Ba3LaTi4O12 (space group P4/mmm), Hf substituting for Ba (site 2 of 3), 1 in 6 by GGA-PBEsol → N(E) within ~0.4 eV of E_F 0.328 states/eV per atom
ScNi4As2 (space group No. 136) by r²SCAN → N(E) within ~0.4 eV of E_F 0.707 states/eV per atom
CsO3 (space group No. 14) by TASK → N(E) within ~0.4 eV of E_F 0.672 states/eV per atom
SrAg7Zn5 (space group No. 5) by vdW-DF → N(E) within ~0.4 eV of E_F 0.334 states/eV per atom
TiRuNiAl (space group No. 47) by vdW-DF2 → N(E) within ~0.4 eV of E_F 0.720 states/eV per atom
Hf2ZrNbN4 (space group No. 123), neutral niobium antisite on the zirconium site, 32-atom cell by GGA-PBEsol → N(E) within ~0.4 eV of E_F 0.377 states/eV per atom
Si6CSn4Ge (space group No. 1), antimony substituting for tin (site 2 of 4), 1 in 12 by HSE → N(E) within ~0.4 eV of E_F 0.147 states/eV per atom
Hf2WTiO8 (space group No. 6), chlorine substituting for oxygen (site 6 of 8), 1 in 16 by BEEF-vdW (remark: doubtful) → N(E) within ~0.4 eV of E_F 0.256 states/eV per atom, DOS spin polarization near E_F 18.93 %, M_tot per cell 2.857 μ_B
La2AgSi2 (space group C2/m) by r²SCAN → N(E) within ~0.4 eV of E_F 0.605 states/eV per atom
Sc2BiSbS4 (space group No. 5) by r²SCAN-L → N(E) within ~0.4 eV of E_F 0.145 states/eV per atom
RuCo6 (space group No. 166), iron substituting for cobalt (site 3 of 3), 4.17% Fe by optB88-vdW → N(E) within ~0.4 eV of E_F 1.325 states/eV per atom, DOS spin polarization near E_F -37.08 %, M_tot per cell 35.05 μ_B, highest spin moment of any atom 2.487 μ_B
Zr2Ti4NbN7 (space group R-3m), Sn substituting for Ti (site 2 of 2), 8.33% Sn by TM → N(E) within ~0.4 eV of E_F 0.405 states/eV per atom
Ca3Pt7Al2 (space group C2/m), neutral Ca vacancy (16-fold site), 36-atom cell by r²SCAN+SOC (remark: doubtful: a label or description may not fit the structure that was computed) → N(E) within ~0.4 eV of E_F 0.437 states/eV per atom
Mg3RuRh2Sn3 (space group No. 189) by rVV10 → N(E) within ~0.4 eV of E_F 0.492 states/eV per atom
BaCaLa2Rh (space group No. 123), neutral barium vacancy, 30-atom cell by WC → N(E) within ~0.4 eV of E_F 1.089 states/eV per atom
V2Te3 (space group No. 167) by GGA-PBEsol → N(E) within ~0.4 eV of E_F 0.753 states/eV per atom, highest spin moment of any atom 1.507 μ_B
Pb2ZnSnTe4 (space group No. 123) by r²SCAN (remark: doubtful) → N(E) within ~0.4 eV of E_F 0.194 states/eV per atom
CaCu2P2 (space group No. 129), neutral calcium antisite on the copper site (5-fold site), 30-atom cell by SCAN → N(E) within ~0.4 eV of E_F 0.238 states/eV per atom
Sr2Au3Ga4Bi (space group No. 21), cadmium substituting for gold (5-fold site), 1 in 9 by r²SCAN → N(E) within ~0.4 eV of E_F 0.349 states/eV per atom
Ti10Sn7 (space group P-31m) by GGA-PBEsol → N(E) within ~0.4 eV of E_F 0.886 states/eV per atom, modulus of rigidity (Hill average) 58.17 GPa, VRH Young's modulus 149.6 GPa, elastic tensor component C11 205.7 GPa, elastic tensor component C12 84.06 GPa, elastic tensor component C13 62.19 GPa
BaZnIn3 (space group I4mm), Mg substituting for Zn, 1 in 5 by r²SCAN+D3(BJ) → N(E) within ~0.4 eV of E_F 0.344 states/eV per atom
ZnCr2Te4 (space group No. 227), neutral zinc vacancy, 28-atom cell by DFT-LDA → N(E) within ~0.4 eV of E_F 0.363 states/eV per atom, DOS spin polarization near E_F 53.25 %, M_tot per cell 22.53 μ_B, highest spin moment of any atom 2.986 μ_B
Mg3CdHf4Bi4 (space group No. 38) by EV93 → N(E) within ~0.4 eV of E_F 0.468 states/eV per atom
W2CoPt4Cu (space group No. 123), neutral tungsten antisite on the copper site, 32-atom cell by GGA-PBEsol → N(E) within ~0.4 eV of E_F 1.105 states/eV per atom, M_tot per cell 0.000 μ_B, highest spin moment of any atom 1.196 μ_B
Nb3Ir (space group No. 223), lutetium substituting for niobium, 1 in 24 by rev-vdW-DF2 → N(E) within ~0.4 eV of E_F 0.736 states/eV per atom
WAl3 (space group No. 25), neutral tungsten antisite on the aluminum site (site 1 of 3), 32-atom cell by r²SCAN → N(E) within ~0.4 eV of E_F 0.361 states/eV per atom
VMoSb4 (space group No. 8) by mBEEF → N(E) within ~0.4 eV of E_F 0.491 states/eV per atom
Cr17SiAl9 (space group No. 107) by DFT-LDA → N(E) within ~0.4 eV of E_F 0.778 states/eV per atom
Cr3Si-type Mo3Pt, iridium substituting for platinum, 25% Ir by rev-vdW-DF2 (remark: doubtful) → N(E) within ~0.4 eV of E_F 1.051 states/eV per atom
MgRuIn2 (space group No. 63), osmium substituting for ruthenium, 1 in 6 by r²SCAN → N(E) within ~0.4 eV of E_F 0.378 states/eV per atom
WNi6Ga (space group No. 123) by r²SCAN → N(E) within ~0.4 eV of E_F 0.720 states/eV per atom
ZrSnS2Se2 (space group No. 12) by rVV10 (remark: doubtful: it relaxed to a cell whose proportions differ from the given one's by over 8%) → N(E) within ~0.4 eV of E_F 0.297 states/eV per atom